LDA (VWN) run on ordered ZnS0.25Te0.75 in Cm, Zn-site Al (AlZn) (site 4 of 4), 25% Al doping finished: calculated widest gap near the Fermi level = 0.468 eV, calculated gap between filled and empty levels = 0.000 eV
HSE12 run on FrAgS in Cmcm, (010) surface, 13.7 Å film finished: calculated smallest direct gap = 2.499 eV
HSE run on Cd1 Cu2 S1 Sn1 Te3 in Cm, Te-site Se (SeTe) (site 2 of 2), 1/12 substitution finished: calculated gap between filled and empty levels = 0.770 eV
r²SCAN run on C1 Ga2 V6(101) slab in I4/mmm, 13.2 Å thick film finished: surface energy = 2.43 J/m2
MVS run on In3GaTe2Se2 in Pm, sheet, 1 layer (remark: doubtful) finished: electron affinity = 4.13 eV
r²SCAN run on Pd5InSe in P4/mmm finished: density of states within about 0.4 eV of the Fermi level = 0.413 states/eV per atom
GAM run on Ag5 Al7 in Pm, Ag-site Au (AuAg) (site 1 of 4), 1/10 substitution (remark: doubtful: it relaxed to a cell whose proportions differ from the given one's by over 8%) finished: substitution energy = -0.36 eV
r²SCAN run on ilmenite NiTiO3 in R-3, Ni-site Ag (AgNi), 1/8 substitution (remark: not the ground state) finished: substitution energy = 3.23 eV